Computed values

According to DFT-PBEsol, In4PAsSb2 (space group Amm2) has a Voigt–Reuss–Hill shear modulus of 22.94 GPa, a polycrystalline Young's modulus (Hill) of 59.71 GPa, a Γ-point frequency of the computational cell's topmost phonon branch of 278.5 1/cm, a Poisson's ratio (Voigt–Reuss–Hill average) of 0.301, an empirically estimated Vickers hardness of 3.464 GPa and a polycrystalline P-wave velocity of 3.835 km s⁻¹.
According to DFT-PBEsol, HgTl4S2 (space group P-1) (remark: doubtful: it relaxed to a cell whose proportions differ from the given one's by over 8%) has a Voigt–Reuss–Hill shear modulus of 6.30 GPa, a polycrystalline Young's modulus (Hill) of 16.29 GPa, a Poisson's ratio (Voigt–Reuss–Hill average) of 0.293, a polycrystalline P-wave velocity of 1.600 km s⁻¹, a polycrystalline shear wave velocity of 0.866 km s⁻¹ and a Debye temperature from elastic constants of 92.01 K.
At the MACE-MPA-0 (machine-learned potential) level, RbNaCuP (space group P21/m) shows a Voigt–Reuss–Hill shear modulus of 9.93 GPa, a polycrystalline Young's modulus (Hill) of 25.26 GPa, a Poisson's ratio (Voigt–Reuss–Hill average) of 0.272, a polycrystalline P-wave velocity of 3.186 km s⁻¹, a polycrystalline shear wave velocity of 1.783 km s⁻¹ and a Debye temperature from elastic constants of 197.0 K.
According to PET-OMat-S (machine-learned potential), Hf2Ta2V3C7 (space group R-3m) has a Voigt–Reuss–Hill shear modulus of 179.2 GPa, a polycrystalline Young's modulus (Hill) of 440.6 GPa, a C11 of 510.0 GPa, a C12 of 149.1 GPa, a C13 of 162.8 GPa and a C33 of 475.0 GPa.